When NbSi3C2Ge2 (Amm2) (pressurized to 5 GPa) is calculated with DFT (PBE), the mean density of states in a window of roughly ±0.2 eV centred on EF is 0.315 states/eV per atom.
When hexagonal close-packed lanthanum is calculated with revPBE+SOC, the mean density of states in a window of roughly ±0.2 eV centred on EF is 1.714 states/eV per atom and the Fermi-surface average of vF is 3.771 10⁵ m/s.
When CuPt-ordered Ga2SbAs (R3m) is calculated with DFT (LDA), the mean density of states in a window of roughly ±0.2 eV centred on EF is 0.043 states/eV per atom.
We ran vdW-DF-cx on Mn3CoSi4 (R3) (-3% uniaxial strain along [0001], other dimensions held) and found that its mean density of states in a window of roughly ±0.2 eV centred on EF is 0.718 states/eV per atom, its spin polarisation of the electronic states near the Fermi level is -0.69 % and its maximum site-projected spin moment is 0.403 μB.